Computed values

At the r2SCAN+SOC level, the InAu₅Ca₄(110) surface (No. 123) (7.6 Å thick film) shows a calculated energy gap of 0.00 eV.

According to PBEsol+DMFT, a (110) film of Zr3Ti2Zn (about 9 Å thick, with Hf for the outermost Ti) has a calculated energy gap of 0.00 eV.

At the HISS level, Sc2CuGa2 (C2/m) shows a calculated energy gap of 0.00 eV.

According to HSE06, the (010) surface of Y2IrNi (Amm2) (11.6 Å film) has a calculated energy gap of 0.00 eV.

According to HISS, magnesium carbodiimide (No. 122) has a calculated energy gap of 6.04 eV.

At the HSE06 level, ZnBeTe₂ (No. 26) shows a calculated energy gap of 2.43 eV.

According to evGW0@r2SCAN, MgAs2P2 (P21/c) has a calculated energy gap of 0.85 eV.

According to r2SCAN+SOC, the ordered Sr₀.₅Ca₀.₅AuZn(11-20) surface (No. 164) (11.3 Å thick film) has a calculated energy gap of 0.00 eV.

At the LDA level, the C40 tantalum digermanide(11-20) surface (4.1 Å thick film) shows a calculated energy gap of 0.00 eV. In the lab, bulk TaGe2 (C40, P6222) shows a band gap of 0 eV (a metal, no gap).

At the LDA level, the L12 Rh₃Nb(111) surface (6.7 Å thick film) shows a calculated energy gap of 0.00 eV.

At the HSE06 level, the AuV(010) surface (No. 11) (4.1 Å thick film) shows a calculated energy gap of 0.00 eV.

According to HSE06, V₂TiC₂ (No. 71) has a calculated energy gap of 0.00 eV.

According to HSE06, a sheet of Ni₂MnS₆ (No. 12) (1-layer) has a calculated energy gap of 0.79 eV.

At the HSE06 level, HgCu₂SiTe₃S (No. 8) shows a calculated energy gap of 0.92 eV.

According to HSE06, the (100) surface of BaMnN3 (Cmcm) (8.3 Å film) has a calculated energy gap of 0.00 eV.

According to PBEsol, the ordered W₀.₅Mo₀.₅Si(110) surface (No. 99) (8.9 Å thick film) has a calculated energy gap of 0.00 eV.

At the PBEsol+DMFT level, the CrW(001) surface (No. 129) (6.0 Å thick film) shows a calculated energy gap of 0.00 eV.

At the HSE06 level, a (101) film of Cu₅AgPt₄ (approximately 8 Å in thickness, {501}-oriented in the parent tetragonal frame, nickel in place of the outermost copper) shows a calculated energy gap of 0.00 eV.

At the PBEsol level, GaInCa₂PN (No. 44) shows a calculated energy gap of 0.00 eV.

According to HSE06, the BaI₄(010) surface (No. 2) (15.7 Å thick film) has a calculated energy gap of 2.32 eV.

According to MGGAC, VTaGe (No. 129) has a calculated energy gap of 0.00 eV.

At the rMS-RPBEl level, the (11-20) surface of SrAuAg (P-6m2) (4.7 Å film) shows a calculated energy gap of 0.00 eV.

At the HSE12s level, the Pd₄SrSi₂(001) surface (No. 136) (5.6 Å thick film) shows a calculated energy gap of 0.00 eV.

According to HSE06, the (100) surface of Ge3Si (P21/m) (13.7 Å film, hydrogen-capped) has a calculated energy gap of 1.24 eV.